(100)-oriented infinite-layer CuCaO₂ surface, terminated by CuO over CaO, from the bulk band edges; r2SCAN; conduction band minimum below the vacuum level 5.5 eV
(100)-oriented MgDy₂Ge₂ surface in P4/mbm, #127, terminated by Mg over Ge and, on the other side, terminated by Ge over Dy; r2SCAN; avg. surface energy γs 1.29 J m⁻²; mean tensile surface stress τ (in-plane average) 0.8 N/m